Simulation summary

PET-OMAD-S (machine-learned potential) run on Ag2Al2STeSe2 (C2), -0.5% isotropic strain within the (001) plane finished: energy relative to the unstrained cell = 0.287 meV/atom, mean in-plane stress, positive in tension = -0.369 GPa